Simulation summary

r2SCAN predicts that Ti7TaN8 (space group No. 225) (at 600 K) has a cubic forces at classical thermal displacements percent of harmonic of 20 and a four phonon percent of heat carrying phonons scattering of 30.